- SiBCNH3Cl5 (P21/m): r2SCAN+rVV10 Si 3p electron count per atom (filled states) 1.2, centroid of the occupied Si 3p PDOS (E_VBM = 0) -4.21 eV, B 2p electron count per atom (filled states) 1.4, centroid of the occupied B 2p PDOS (E_VBM = 0) -3.87 eV, C 2p electron count per atom (filled states) 3.1, centroid of the occupied C 2p PDOS (E_VBM = 0) -3.97 eV
- monoclinic Ti2TeSe3 (C2/m, no. 12): r2SCAN+rVV10 elastic constant C11 39.8 GPa, elastic constant C12 11.8 GPa, elastic constant C13 23.1 GPa, elastic constant C22 101 GPa, elastic constant C23 26.3 GPa, elastic constant C33 74.3 GPa
- trigonal Mg6RhPt2 (P-3m1, no. 164): r2SCAN mean Bader atomic volume of magnesium 6.2 Å3, mean Bader atomic volume of rhodium 27.3 Å3, mean Bader atomic volume of platinum 43.1 Å3
- monoclinic TlAuCl3 (C2/m, no. 12): r2SCAN+rVV10 E_f -0.78 eV atom⁻¹
- triclinic C12H32Br2CuO10 (P-1, no. 2): r2SCAN+rVV10 modulus of the bromine nuclear quadrupole coupling e²Qq/h 212 MHz, highest NQR transition frequency for Br 108 MHz
- trigonal K3InNp2O9 (P-3m1, no. 164): r2SCAN E_above_hull 17 meV per atom, cohesive energy 5.24 eV atom⁻¹, mass per unit volume 6.35 g/cm³, SOC-corrected formation energy -2.658 eV atom⁻¹
- tetragonal CrFe2Ni (I4/mmm, no. 139): r2SCAN interband ε2 at 3 eV 25, interband ε2 at 5 eV 7.2
- monoclinic SrB2O2(OH)4 (C2/c, no. 15): r2SCAN shifted to the HSE06 gap n (λ = 589 nm, E at 35° to c) 1.58, RI at 589 nm (vibration direction 36° from a) 1.59, index of refraction for b-polarized light (589 nm) 1.60